| formula | symmetry | case | method | remark | result |
|---|---|---|---|---|---|
| ZrTaMo2Se8 (zirconium tantalum molybdenum selenide) | - | freestanding sheet | GGA-PBE | - | mean nearest-neighbour (NN) spacing 2.579 angstrom; separation of the outermost nuclei along the surface normal 3.419 angstrom; cell parameter a 6.904 angstrom; b 12.02 angstrom; average of the 6 shortest interatomic distances from the Zr site 2.671 angstrom |
| cubic gallium(III) antimonide | - | +1.6% [001] uniaxial strain, lateral dimensions fixed | GGA-PBEsol | - | mean nearest-neighbour (NN) spacing 2.660 angstrom; minimum distance from Ga to its nearest neighbors 2.660 angstrom; distance from Ga to its farthest first-shell neighbor 2.660 angstrom |
| CaSe2 (calcium selenide) | I4/mmm, no. 139 | +3% [001] uniaxial strain, lateral dimensions fixed | PBE+D3(BJ) | - | mean nearest-neighbour (NN) spacing 2.649 angstrom; minimum distance from Se to its nearest neighbors 2.462 angstrom; distance from Se to its farthest first-shell neighbor 2.462 angstrom |
| ferroelectric lithium metaniobate | R3c, no. 161 | [1-100]–[0001] shear strain: +4.5% | GGA-PBE | - | mean nearest-neighbour (NN) spacing 1.909 angstrom; minimum distance from O to its nearest neighbors 1.856 angstrom; distance from O to its farthest first-shell neighbor 2.275 angstrom |
| Ba2SnTiO6 (barium tin titanium oxide) | Amm2, no. 38 | +1.5% [001] uniaxial strain, lateral dimensions fixed | GGA-PBEsol | - | mean nearest-neighbour (NN) spacing 2.120 angstrom; minimum distance from Sn to its nearest neighbors 2.054 angstrom; distance from Sn to its farthest first-shell neighbor 2.082 angstrom |
| Bi3Ge | Cm | on the lattice of Bi3Sb | GGA-PBE | - | mean nearest-neighbour (NN) spacing 2.951 angstrom; average of the 3 shortest interatomic distances from the Ge site 2.891 angstrom |
| InAlSb2 (indium aluminum antimonide) | P3m1, no. 156 | cell parameters taken from GaAlSb2 | GGA-PBEsol | - | mean nearest-neighbour (NN) spacing 2.627 angstrom; average of the 4 shortest interatomic distances from the In site 2.710 angstrom |
| W2S3Se | - | freestanding sheet, ε_biax = +2% in plane | GGA-PBE | - | mean nearest-neighbour (NN) spacing 2.452 angstrom; separation of the outermost nuclei along the surface normal 3.258 angstrom; minimum distance from S to its nearest neighbors 2.424 angstrom; distance from S to its farthest first-shell neighbor 2.441 angstrom |
| Li3Ga | Fm-3m | - | GGA-PBEsol | doubtful | mean nearest-neighbour (NN) spacing 2.722 angstrom; cell parameter a 6.285 angstrom; average of the 8 shortest interatomic distances from the Ga site 2.722 angstrom |
| MgFeClBr3 | - | freestanding sheet, in-plane uniaxial ε = +4%, ⊥ shortest lattice translation, other dimensions kept constant | GGA-PBEsol | - | mean nearest-neighbour (NN) spacing 2.555 angstrom; separation of the outermost nuclei along the surface normal 2.956 angstrom; minimum distance from Fe to its nearest neighbors 2.534 angstrom; distance from Fe to its farthest first-shell neighbor 2.621 angstrom |
| BiNbS2Se2 | - | sheet, +3% biaxial strain in its plane | GGA-PBEsol | - | mean nearest-neighbour (NN) spacing 2.526 angstrom; separation of the outermost nuclei along the surface normal 3.053 angstrom; minimum distance from Se to its nearest neighbors 2.710 angstrom; distance from Se to its farthest first-shell neighbor 2.867 angstrom |
| PbGe2C3 | P3m1, no. 156 | cell parameters taken from PbSi2C3 | GGA-PBEsol | - | mean nearest-neighbour (NN) spacing 1.956 angstrom; average of the 4 shortest interatomic distances from the Ge site 1.968 angstrom |
| Sn2Ge2SeTe3 | - | sheet, -0.8% biaxial strain in its plane | rev-vdW-DF2 | - | mean nearest-neighbour (NN) spacing 2.793 angstrom; separation of the outermost nuclei along the surface normal 8.911 angstrom; minimum distance from Se to its nearest neighbors 2.735 angstrom; distance from Se to its farthest first-shell neighbor 2.889 angstrom |
| MgSc intermetallic | Pm-3m, no. 221 | cell parameters taken from MgEr | GGA-PBEsol | - | mean nearest-neighbour (NN) spacing 3.289 angstrom; average of the 8 shortest interatomic distances from the Sc site 3.289 angstrom |
| dimanganese antimonide | P4/nmm, no. 129 | [001]–[110] shear strain: +2.25% | GGA-PBEsol | not the ground state; doubtful | mean nearest-neighbour (NN) spacing 2.622 angstrom |
| Sn2Cd2SeTe3 | Pmm2, no. 25 | +2.4% [001] uniaxial strain, lateral dimensions fixed | rev-vdW-DF2 | - | mean nearest-neighbour (NN) spacing 3.005 angstrom; minimum distance from Sn to its nearest neighbors 2.887 angstrom; distance from Sn to its farthest first-shell neighbor 3.324 angstrom |